First-principles data

At the scalar-relativistic r2SCAN level, a neutral Mn atom interacting with a neutral Cs atom in vacuum (lowest state identified, spin-unrestricted SCF) shows a S² expectation value at an internuclear distance of 0.3 Å of 0.00, a S² expectation value at an internuclear distance of 0.35 Å of 2.01, a S² expectation value at an internuclear distance of 0.4 Å of 2.01, a S² expectation value at an internuclear distance of 0.45 Å of 0.00, a S² expectation value at an internuclear distance of 0.5 Å of 0.00 and a S² expectation value at an internuclear distance of 0.6 Å of 0.00.
According to scalar-relativistic r2SCAN, a neutral Cr atom interacting with a neutral Sr atom in vacuum (lowest state identified, spin-unrestricted SCF) has a S² expectation value at an internuclear distance of 0.25 Å of 0.00, a S² expectation value at an internuclear distance of 0.3 Å of 0.00, a S² expectation value at an internuclear distance of 0.35 Å of 6.00, a S² expectation value at an internuclear distance of 0.4 Å of 6.00, a S² expectation value at an internuclear distance of 0.45 Å of 6.01 and a S² expectation value at an internuclear distance of 0.5 Å of 0.00.
According to scalar-relativistic r2SCAN, a neutral Ar atom interacting with a neutral Mo atom in vacuum (lowest state identified, spin-unrestricted SCF) has a S² expectation value at an internuclear distance of 0.25 Å of 6.08, a S² expectation value at an internuclear distance of 0.3 Å of 12, a S² expectation value at an internuclear distance of 0.35 Å of 2.05, a S² expectation value at an internuclear distance of 0.4 Å of 2.02, a S² expectation value at an internuclear distance of 0.45 Å of 2.04 and a S² expectation value at an internuclear distance of 0.5 Å of 2.01.
At the scalar-relativistic r2SCAN level, a neutral In atom interacting with a neutral Pt atom in vacuum (lowest state identified, spin-unrestricted SCF) shows a S² expectation value at an internuclear distance of 0.9 Å of 0.76, a S² expectation value at an internuclear distance of 1 Å of 0.76, a S² expectation value at an internuclear distance of 1.1 Å of 0.76, a S² expectation value at an internuclear distance of 1.2 Å of 0.76, a S² expectation value at an internuclear distance of 1.3 Å of 0.76 and a S² expectation value at an internuclear distance of 1.4 Å of 0.76.
According to scalar-relativistic r2SCAN, a neutral Ca atom interacting with a neutral Ga atom in vacuum (lowest state identified, spin-unrestricted SCF) has a S² expectation value at an internuclear distance of 0.5 Å of 0.77, a S² expectation value at an internuclear distance of 0.6 Å of 3.76, a S² expectation value at an internuclear distance of 0.7 Å of 3.76, a S² expectation value at an internuclear distance of 0.8 Å of 3.77, a S² expectation value at an internuclear distance of 0.9 Å of 3.77 and a S² expectation value at an internuclear distance of 1 Å of 3.77.
At the scalar-relativistic r2SCAN level, a neutral N atom interacting with a neutral Cs atom in vacuum (lowest state identified, spin-unrestricted SCF) shows a S² expectation value at an internuclear distance of 1.8 Å of 0.00, a S² expectation value at an internuclear distance of 2 Å of 2.01 and a S² expectation value at an internuclear distance of 2.2 Å of 2.01.
At the scalar-relativistic r2SCAN level, the Li + Li system (two neutral atoms in free space) (lowest state identified, spin-unrestricted SCF) shows a S² expectation value at an internuclear distance of 0.6 Å of 2.00, a S² expectation value at an internuclear distance of 0.7 Å of 2.00, a S² expectation value at an internuclear distance of 0.8 Å of 2.00, a S² expectation value at an internuclear distance of 0.9 Å of 2.00, a S² expectation value at an internuclear distance of 1 Å of 2.00 and a S² expectation value at an internuclear distance of 1.1 Å of 2.00.
According to scalar-relativistic r2SCAN, a neutral Y atom interacting with a neutral Ta atom in vacuum (lowest state identified, spin-unrestricted SCF) has a S² expectation value at an internuclear distance of 1.4 Å of 1.01, a S² expectation value at an internuclear distance of 1.5 Å of 1.01, a S² expectation value at an internuclear distance of 1.6 Å of 1.01, a S² expectation value at an internuclear distance of 1.8 Å of 1.01, a S² expectation value at an internuclear distance of 2 Å of 2.05 and a S² expectation value at an internuclear distance of 2.2 Å of 2.07.
According to scalar-relativistic r2SCAN, a neutral Rb atom interacting with a neutral Hg atom in vacuum (lowest state identified, spin-unrestricted SCF) has a S² expectation value at an internuclear distance of 1.4 Å of 0.76, a S² expectation value at an internuclear distance of 1.5 Å of 0.76, a S² expectation value at an internuclear distance of 1.6 Å of 0.76, a S² expectation value at an internuclear distance of 1.8 Å of 0.76, a S² expectation value at an internuclear distance of 2 Å of 0.76 and a S² expectation value at an internuclear distance of 2.2 Å of 0.75.
At the scalar-relativistic r2SCAN level, a neutral Ca atom interacting with a neutral In atom in vacuum (lowest state identified, spin-unrestricted SCF) shows a S² expectation value at an internuclear distance of 2 Å of 3.75, a S² expectation value at an internuclear distance of 2.2 Å of 3.76, a S² expectation value at an internuclear distance of 2.4 Å of 3.76, a S² expectation value at an internuclear distance of 2.6 Å of 3.76 and a S² expectation value at an internuclear distance of 2.8 Å of 1.15.
At the scalar-relativistic r2SCAN level, a neutral Be atom interacting with a neutral S atom in vacuum (lowest state identified, spin-unrestricted SCF) shows a S² expectation value at an internuclear distance of 0.7 Å of 0.00, a S² expectation value at an internuclear distance of 0.8 Å of 0.00, a S² expectation value at an internuclear distance of 0.9 Å of 0.00, a S² expectation value at an internuclear distance of 1 Å of 0.00, a S² expectation value at an internuclear distance of 1.1 Å of 0.00 and a S² expectation value at an internuclear distance of 1.2 Å of 0.00.
According to scalar-relativistic r2SCAN, a neutral Ne atom interacting with a neutral Cr atom in vacuum (lowest state identified, spin-unrestricted SCF) has a S² expectation value at an internuclear distance of 0.9 Å of 0.00, a S² expectation value at an internuclear distance of 1 Å of 6.04, a S² expectation value at an internuclear distance of 1.1 Å of 6.05, a S² expectation value at an internuclear distance of 1.2 Å of 6.05, a S² expectation value at an internuclear distance of 1.3 Å of 6.07 and a S² expectation value at an internuclear distance of 1.4 Å of 6.12.
At the scalar-relativistic r2SCAN level, an isolated pair of neutral Mg and La atoms (lowest electronic state found, spin-unrestricted) shows a S² expectation value at an internuclear distance of 0.6 Å of 3.76, a S² expectation value at an internuclear distance of 0.7 Å of 8.76, a S² expectation value at an internuclear distance of 0.8 Å of 8.76, a S² expectation value at an internuclear distance of 0.9 Å of 8.76, a S² expectation value at an internuclear distance of 1 Å of 8.76 and a S² expectation value at an internuclear distance of 1.1 Å of 8.75.
At the scalar-relativistic r2SCAN level, a neutral Zn atom interacting with a neutral Cd atom in vacuum (lowest state identified, spin-unrestricted SCF) shows a S² expectation value at an internuclear distance of 0.8 Å of 2.01, a S² expectation value at an internuclear distance of 0.9 Å of 2.02, a S² expectation value at an internuclear distance of 1 Å of 2.01, a S² expectation value at an internuclear distance of 1.1 Å of 2.07, a S² expectation value at an internuclear distance of 1.2 Å of 2.01 and a S² expectation value at an internuclear distance of 1.3 Å of 2.01.
At the scalar-relativistic r2SCAN level, a neutral Na atom interacting with a neutral Cl atom in vacuum (lowest state identified, spin-unrestricted SCF) shows a S² expectation value at an internuclear distance of 0.9 Å of 0.00, a S² expectation value at an internuclear distance of 1 Å of 0.00, a S² expectation value at an internuclear distance of 1.1 Å of 0.00, a S² expectation value at an internuclear distance of 1.2 Å of 0.00, a S² expectation value at an internuclear distance of 1.3 Å of 0.00 and a S² expectation value at an internuclear distance of 1.4 Å of 0.00.
At the scalar-relativistic r2SCAN level, a neutral Tc atom interacting with a neutral Hg atom in vacuum (lowest state identified, spin-unrestricted SCF) shows a S² expectation value at an internuclear distance of 2.6 Å of 8.80.